Calculated properties

We ran RPBE on a single Fe adatom on Os(0001) (remark: the same calculation in r2SCAN+rVV10 missed its lab check on metal adatoms) and found that its adsorption energy referenced to the isolated gas-phase atom (negative if bound) is -4.030 eV.

When a single Mo adatom on Cu(100) with W in a quarter of its top layer is calculated with r2SCAN+rVV10 (remark: this method missed its lab check on metal adatoms; the adatom is metastable, as it's lower once it enters or rearranges the surface; the adatom is partly embedded, or the surface buckles under it; the added element's arrangement is assumed), the adsorption energy referenced to the isolated gas-phase atom (negative if bound) is -5.062 eV.

We ran DFT-PBEsol on a single Ru adatom on monolayer 1T-PtSe2 (remark: the same calculation in r2SCAN+rVV10 missed its lab check on metal adatoms) and found that its adsorption energy referenced to the isolated gas-phase atom (negative if bound) is -3.969 eV.

We ran RPBE on a single Au adatom on Ag(111) with both in-plane lattice constants reduced by 1.5% (remark: the same calculation in r2SCAN+rVV10 missed its lab check on metal adatoms) and found that its adsorption energy referenced to the isolated gas-phase atom (negative if bound) is -2.048 eV.